DFT results

Cu3Au-type Ir3V, Zr(V) center, Zr doping level: 12.5% / r²SCAN / lattice constant a: 3.829 Å / mean distance from the doped site to its 12 nearest neighbours: 2.770 Å / change in volume per atom: 1.531 %
PtCo4Ni3 (space group Pmm2) / r²SCAN / computed band gap: 0.00 eV
Ge4HfTi4Zr3 (space group #38) / SG4 (remark: doubtful: it includes the strain energy of another functional's geometry) / energy of formation: -0.82 eV per atom
As4W5 (110) surface (space group #87), 13.6 Å thick film / r2SCAN+SOC / density of states within about 0.2 eV of the Fermi level: 0.513 states/eV per atom
CaClO (space group #12) / MACE-MPA-0+D3(BJ) (machine-learned potential) / energy of formation: -2.47 eV per atom
ullmannite-type BiIrSe (001) surface, 9.4 Å thick film / r2SCAN+D3(BJ)-ATM / surface energy: 1.15 J/m²
Au2Pd3PtZn2 (space group #107) / HSE / computed band gap: 0.00 eV
CsO6Te2 (space group #227), neutral Te(i) center, 36 atoms per supercell / r²SCAN / density of states within about 0.4 eV of the Fermi level: 0.001 states/eV per atom